DFT results

[r2SCAN] SrIn2 in P63/mmc: quadrupole coupling size (In) = 92.7 MHz, highest NQR line (In) = 15.5 MHz
[r2SCAN] 2H-gold: daylight through a 10 nm film = 48 %, width of hyperbolic range = 0.00 eV, mean interband ε2 from 800 to 2500 nm = 0.36